Calculated properties

(110)-oriented Mo2Pt3Pd surface in Pmm2, No. 25, slab thickness = 6.7 Å by PBEsol → density of states within about 0.2 eV of the Fermi energy 0.818 states/eV per atom
Ni2TlS2 in I4/mmm, (101) surface, 7.1 Å film by r2SCAN → density of states within about 0.2 eV of the Fermi energy 0.833 states/eV per atom
(110)-oriented RuCoNiAl surface in F-43m, No. 216, slab thickness = 6.1 Å by r2SCAN → density of states within about 0.2 eV of the Fermi energy 0.752 states/eV per atom, spin polarization near E_F -45.18 %, largest single-site spin moment (m_max) 1.760 Bohr magnetons
Ta2PdSe6 in C2/m, No. 12, isolated sheet, 2 ML by r2SCAN+rVV10 → density of states within about 0.2 eV of the Fermi energy 0.117 states/eV per atom
(100)-oriented PdNiSi2 surface in Pmn21, No. 31, slab thickness = 6.8 Å by PBEsol → density of states within about 0.2 eV of the Fermi energy 0.394 states/eV per atom
molybdenum by optB86b-vdW → density of states within about 0.2 eV of the Fermi energy 0.632 states/eV per atom, ⟨v_F⟩ 7.865 10⁵ m/s
MnCo in P-6m2, (11-20) surface, 4.9 Å film by PBEsol (remark: doubtful) → density of states within about 0.2 eV of the Fermi energy 1.986 states/eV per atom
ScVSi4, film with its surfaces parallel to the (110) planes, around 8 Å in thickness, indices relative to the ordered structure's axes, outermost Sc exchanged for Y by r2SCAN (remark: doubtful: the cells may differ in a second way, such as a distortion that only some of them made, so their differences needn't come from the stated change) → density of states within about 0.2 eV of the Fermi energy 0.403 states/eV per atom, spin polarization near E_F -9.35 %, largest single-site spin moment (m_max) 1.540 Bohr magnetons
(100)-oriented D022 VNi3 surface in I4/mmm, No. 139, slab thickness = 5.2 Å by PBEsol → density of states within about 0.2 eV of the Fermi energy 1.438 states/eV per atom
TiMoN2 in P-3m1, No. 164 by PBEsol (remark: doubtful) → density of states within about 0.2 eV of the Fermi energy 0.269 states/eV per atom
rock-salt ScP in Fm-3m, (001) surface, 10.5 Å film by PBEsol → density of states within about 0.2 eV of the Fermi energy 0.135 states/eV per atom
PdAu in R-3m, (11-20) surface, 9.8 Å film by PBE (remark: doubtful) → density of states within about 0.2 eV of the Fermi energy 0.788 states/eV per atom
CoNiAl2 in P4/mmm, (110) surface, 4.1 Å film by LDA → density of states within about 0.2 eV of the Fermi energy 0.803 states/eV per atom, largest single-site spin moment (m_max) 0.000 Bohr magnetons
CoFe in Pm-3m, No. 221 by r2SCAN → density of states within about 0.2 eV of the Fermi energy 0.377 states/eV per atom, ⟨v_F⟩ 5.629 10⁵ m/s, spin polarization near E_F -28.18 %, largest single-site spin moment (m_max) 3.048 Bohr magnetons [measured: ordered moment = 3 μB (CuZn type, for Fe, ordered state)]
(0001)-oriented Fe3Sn surface in P63/mmc, No. 194, slab thickness = 8.5 Å by LDA → density of states within about 0.2 eV of the Fermi energy 0.764 states/eV per atom, spin polarization near E_F -28.28 %, largest single-site spin moment (m_max) 2.226 Bohr magnetons
(001)-oriented ordered NiGe0.5Si0.5 surface in P21, No. 4, slab thickness = 13.8 Å by PBE → density of states within about 0.2 eV of the Fermi energy 0.439 states/eV per atom
mercury(II) telluride in I-4m2, No. 119 by r2SCAN+rVV10 → density of states within about 0.2 eV of the Fermi energy 0.369 states/eV per atom, ⟨v_F⟩ 11.58 10⁵ m/s
(11-20)-oriented Ti3NbN4 surface in R-3m, No. 166, slab thickness = 7.4 Å by WC → density of states within about 0.2 eV of the Fermi energy 0.515 states/eV per atom
SnBi, (001) film, about 10 Å thick, with Ga for the outermost Sn by PBE → density of states within about 0.2 eV of the Fermi energy 0.484 states/eV per atom
Hf2SSeTe2 in Cm, No. 8, isolated sheet, 2 ML by r2SCAN+rVV10 (remark: doubtful) → density of states within about 0.2 eV of the Fermi energy 0.115 states/eV per atom
KPtS6I in P312 by LDA (remark: doubtful: the average over energy may be far from the value at the Fermi level itself, and can even change the other way) → density of states within about 0.2 eV of the Fermi energy 0.797 states/eV per atom
FeSb2, (010) film, about 10 Å thick, with P for the outermost Sb by revPBE → density of states within about 0.2 eV of the Fermi energy 0.623 states/eV per atom, spin polarization near E_F -26.36 %, largest single-site spin moment (m_max) 1.145 Bohr magnetons
L11 NiCu in R-3m, No. 166 by PBEsol (remark: doubtful) → density of states within about 0.2 eV of the Fermi energy 0.837 states/eV per atom, spin polarization near E_F -21.68 %
ZrSnSe4 in C2/m, No. 12, isolated sheet, 4 ML by PBE+D3(BJ) → density of states within about 0.2 eV of the Fermi energy 0.258 states/eV per atom